When hexagonal BaNiAs (space group P-6m2, hexagonal) is calculated with r2SCAN, the density of states within about 0.2 eV of the Fermi level is 0.912 states/eV per atom and the mean Fermi velocity is 3.055 10⁵ m/s. We ran AM05 on monoclinic Sc3Se2S2 (space group C2/m, monoclinic) ((001) plane strained biaxially by +1%) and found that its density of states within about 0.2 eV of the Fermi level is 0.308 states/eV per atom.